formula; symmetry; system; method; remark; result
Si(100)-(2×1):H with one H bonded to each Si of every dimer; -; "band of the C-C stretch of CH bonded to two C and Ru (mixed with the bend of CH bonded to two C and Ru; the 2nd highest in wavenumber of 3 such; one mode per cell) at the reacting site after the step Si-H* + Ru(EtCp)(dmpd) → Si-Ru(EtCp)* + Hdmpd (dmpd = 2,4-dimethylpentadienyl), A_cell = 1.2 nm²"; DFT (PBEsol); "not checked against measurements; the product may have lower forms"; infrared intensity per cell for polarization perpendicular to the surface 1.0 km/mol
complex of one oxygen vacancy and 2 hydrogen atoms near the a-HfO2/a-SiO2 interface; -; 5.5 Å into the a-HfO2 from interface 1; r2SCAN meta-GGA; "one site in one model; not checked against measurements"; dissociation energy into 2 separate interstitial H atoms 3.8 Å into amorphous HfO2 (positive if bound), Fermi level at the conduction band minimum of amorphous HfO2 0.00 eV
Ca,Nb-codoped polar orthorhombic HfO2 (Pca2₁) with 6.25% Ca and 12.5% Nb on the cation sites; -; σ = 0, one Hf26Nb4Ca2O64 SQS supercell, coherent polarization reversal with polar/spacer layer exchange; HSE06 on r2SCAN+rVV10 geometries; "not checked against measurements; may be too low, as this method's own top may lie elsewhere; another path to the same state is lower"; barrier height for polarization switching 22.5 meV per formula unit
wurtzite zinc(II) oxide; -; iridium at the zinc position (Ir_Zn), charge +1, spin 1, about Cs symmetry, nucleus: O with 3 Zn at 1.96 to 1.99 Å and 1 Ir at 2.14 Å, 2.14 Å from the atom with the most spin; r2SCAN on HSE06 geometries; in a test radical the isotropic part was over 25% off the all-electron value; "Fermi contact hyperfine coupling a_iso of ¹⁷O -59.8 MHz; electron–nuclear dipolar coupling constant T for ¹⁷O (A∥ = A_iso + 2T) -9.22 MHz"
cleavage of hydrogen from surface-bound Ni(CH2CHCH2), with Ni(CH2CHCH) and H both staying adsorbed, on NiAl(100) terminated by aluminum; -; -; r2SCAN+rVV10//rev-vdW-DF2; this method puts whole depositions too far uphill; ΔrE for separately adsorbed species -0.02 eV
an O vacancy with added N near the interface of amorphous SiO2 on amorphous InGaZnO4 (model 2); -; 0.5 Å into the amorphous InGaZnO4 from interface 2; HSE06 hybrid DFT; "one site in one model; the glass itself may hold the carrier; includes a wider rearrangement of the stack; an unsure charge correction; this method missed its lab check"; (+5/+4) charge transition level above the VBM of amorphous InGaZnO4 0.47 eV
hexagonal titanium; P63/mmc; Be_Ti at the (0001) I2 stacking fault; r2SCAN meta-GGA; "this method missed its lab check; this method probably overstates the magnetism"; Δγ per 1% of sites (dilute random solution estimate) -9.8 mJ/m²
p(2×2)-O on Ir(111) at a quarter monolayer in fcc hollows; -; "band of the rock of CH2 bonded to two C (mixed with the rock of CH3 bonded to C; the lower in wavenumber of 2 such; one mode per cell) at the reacting site after the step Ru(EtCp)2 → C14H17Ru* + H* (Ru(EtCp)2 dissociates at a C-H bond of an ethyl's CH3), A_cell = 1.0 nm²"; r2SCAN+rVV10; "not checked against measurements; the product may have lower forms"; infrared intensity per cell for polarization perpendicular to the surface 0.4 km/mol
HfZrO4; Pc; S on O's site, on the O site with 2 Hf + 1 Zr neighbours at a mean 2.11 Å, net spin 1 μB at charge +1 and 0 μB at charge 0; HISS; "one charge is never the lowest (negative U); such values missed their lab check"; "energy released on relaxing charge state +1 from the equilibrium geometry of charge state 0 to its own 1.00 eV; Huang–Rhys S of the final charge state +1 after a vertical transition at the geometry of charge state 0 28; effective vibrational energy ħΩ of the charge +1 state along the +1/0 configuration coordinate 30 meV; energy released on relaxing charge state 0 from the equilibrium geometry of charge state +1 to its own 1.07 eV; Huang–Rhys S of the final charge state 0 after a vertical transition at the geometry of charge state +1 30; effective vibrational energy ħΩ of the charge 0 state along the +1/0 configuration coordinate 30 meV"
thermal ALD of NiSi on Ni/Si-terminated NiSi(010) (axes b < a < c) from Ni(dmap)2, then Si3H8; -; doses: 10 Pa for 2 s then 100 Pa for 10 s, with 5 s purges, dmap: 1-dimethylamino-2-propoxide; a mean-field microkinetic model on optB88-vdW//rev-vdW-DF2 (worse than guessing on published processes); "this model missed its lab check; growth from the precursor alone may be false; the precursor already loosens a ligand as it lands; the model has no sink for the precursor's carbon, so any that stays limits growth; saturation is unsure, as dense layers rebuild the surface; unlimited, CVD-like growth from an endless supply of gas, off the film's composition, with solid SiO2 favoured"; "net Ni loading per cycle at T = 400 °C 52 atoms/nm²; net Si loading per cycle at T = 400 °C 100 atoms/nm²"
reaction Ru(EtCp)2* → Ru(EtCp)* + (EtCp)* on Al-terminated RuAl(100) precovered with 14.9 Al per nm²; -; lateral cell area: 1.61 nm²; harmonic transition-state theory on optB88-vdW//rev-vdW-DF2; "the same calculation in rev-vdW-DF2 missed its lab check on clean surfaces' barriers; the barrier may be too high, as the path starts above the reactants' lowest state; the layer is metastable; the path may rise further; only an estimate, as no saddle converged; may be too fast, as any rise to the separated fragments isn't counted"; "decadic logarithm of the forward rate coefficient in s⁻¹ at 200 °C -15.2; decadic logarithm of the forward rate coefficient in s⁻¹ at 300 °C -10.2; decadic logarithm of the forward rate coefficient in s⁻¹ at 400 °C -6.7; log10 of the reaction probability per gas-surface collision at 300 °C -18.1"
beta-gallia; -; lithium–calcium defect pair (Li_Ga–Ca_Ga), charge 0, spin 1/2, on the Ga site with 4 O at a mean 1.84 Å and the Ga site with 6 O at a mean 2.00 Å, about C1 symmetry, nucleus: Ga with 5 O at 1.87 to 2.04 Å, 3.95 Å from the atom with the most spin; r2SCAN on HSE06 geometries; "the isotropic part lacks core polarization; in a test radical the isotropic part was over 25% off the all-electron value"; "A_iso(⁶⁹Ga) -6.84 MHz; dipolar hyperfine coupling T(⁶⁹Ga) (A∥ = A_iso + 2T) 0.41 MHz"
V_O migration along the (101) twin boundary of monoclinic HfO2; -; defect charge state 0; DD-PBE0; "the same calculation in r2SCAN missed its lab check; not relaxed in its magnetic state; a lower path may exist"; "diffusion barrier along [010] 3.02 eV; lowest activation energy for migration along the boundary minus that in the bulk 0.93 eV; migration barrier in the easiest direction minus the bulk's, plus the segregation energy 0.12 eV"
one Se atom on free-standing monolayer h-BN with a Stone-Wales defect; -; the relaxed defect's two sides differ, and one is called the upper, where it lands from below; r2SCAN+rVV10; "bonds of the sheet break open; the atom heals the defect"; "height above the sheet's mid-plane -2.16 Å; net Bader charge of selenium -0.74 e; local magnetic moment of Se (PAW sphere) 0.00 Bohr magnetons; shortest guest–sheet Se–B distance 1.99 Å; maximum atomic displacement Δr_max within the membrane 0.84 Å; total m_spin 0.00 Bohr magnetons"
amorphous In-Zn oxide (In:Zn = 1:5); -; "H atom (neighbours Zn at 1.59 Å (which has 3 O), Zn at 1.89 Å (4 O); nearest O at 2.44 and 2.64 Å) at an O vacancy with one H 3.5 Å away (charge -1; as H on metal; the missing O was bonded to 1 In and 3 Zn; the metals nearest to the vacant site are In at 1.6 Å, Zn at 1.9 Å, Zn at 2.6 Å, Zn at 2.6 Å and Zn at 3.0 Å)"; LAK on r2SCAN geometries; "such values missed their lab check, which had only other elements; a learned potential made the glass; metals trap two of the electrons, and in HSE06 such forms are almost never as stable as charge +1; includes a lasting rearrangement of the glass"; "²H quadrupole coupling constant C_Q 0.084 MHz; EFG asymmetry parameter η 0.01"
reaction 2 Ni(EtCp)2(g) + 3/2 [AlCl3]2(g) + 5/2 H2(g) → Ni2Al3(s) + 4 cyclo[C(CHCH3)CHCHCHCH](g) + 9 HCl(g); -; -; RPBE//rev-vdW-DF2; this method missed its lab check, putting depositions too far uphill; "ΔE_rxn (electronic) 9.18 eV; ΔG_rxn (200 °C, each gas at 1 bar) 3.67 eV; ΔG_rxn (300 °C, each gas at 1 bar) 2.65 eV; ΔG_rxn (400 °C, each gas at 1 bar) 1.64 eV"